First-principles data

Si4O5N2 on (001) silicon, N atom (bonded to 3 Si at 1.72 to 1.77 Å; 3.3 Å from the defect's centre; 4.0 Å into the amorphous Si4O5N2 from the interface) at an N dangling bond (backed by two Si) with S in place of the N (charge 0; 4.0 Å into the amorphous Si4O5N2 from the interface) in a stack / hybrid DFT (HSE06) (remark: one small model of the interface) / ground-state N partial charge from intrinsic atomic orbitals -1.13 e
reaction Al(C2H5)2(dmap)* → Al(C2H5)(dmap)* + C2H5* on Al-terminated NiAl(100), dmap: 1-dimethylamino-2-propoxide / r2SCAN+rVV10//rev-vdW-DF2 (remark: the same calculation in rev-vdW-DF2 missed its lab check; no saddle was found on the path) / E_max(proposed path) − E(adsorbed reactant) 0.00 eV / highest energy on the proposed pathway, relative to the vapor-phase reactant -2.52 eV
diarsenic triselenide (space group C2/m, No. 12), niobium substituting for arsenic (NbAs), 4i site, CN = 6 (Se), mean d = 2.68 Å / hybrid DFT (HSE06) (remark: less sure for a partly filled d or f shell; a charge may not be stable; this method missed its lab check) / (+2/+1) thermodynamic transition level above the valence band edge 0.61 eV / (+2/+1) thermodynamic transition level below the conduction band edge 0.41 eV / (+1/0) thermodynamic transition level above the valence band edge 0.74 eV / (+1/0) thermodynamic transition level below the conduction band edge 0.28 eV / (0/-1) thermodynamic transition level above the valence band edge 0.79 eV / (0/-1) thermodynamic transition level below the conduction band edge 0.23 eV
theta-aluminum(III) oxide, silicon–silicon defect pair (SiAl–SiAl), charge -1, spin 1/2, on the Al site with 4 O at a mean 1.77 Å and the Al site with 6 O at a mean 1.93 Å, about Cs symmetry, nucleus: O with 1 Si at 1.70 Å and 2 Al at 1.82 to 1.88 Å, 1.7 Å from the atom with the most spin, mean of 2 alike / hybrid DFT (HSE06) (remark: this charge is never the stable one) / a_iso(¹⁷O) -96.8 MHz / ¹⁷O anisotropic hfi parameter (A∥ − a)/2 -11.8 MHz / ¹⁷O nuclear quadrupole coupling e²Qq/h 3.51 MHz / η_EFG 0.78 / spin density integrated over the atom's Voronoi cell 0.082 electrons / l = 0 projected spin population in the atom's PAW sphere 0.010 electrons